Calculated properties

Formula; Space group; Theory; Remark; Heat of formation [eV per atom]
HfZr2CN2; C2/m; PBE; doubtful: it includes the strain energy of another functional's geometry; -1.53